HSE06 run on rutile magnesium difluoride in P4₂/mnm, Nb_Mg defect finished: distance from the Nb atom to its nearest neighbour, F (charge 0) = 2.15 Å, displacement of the Nb atom from the lattice site (charge 0) = 0.01 Å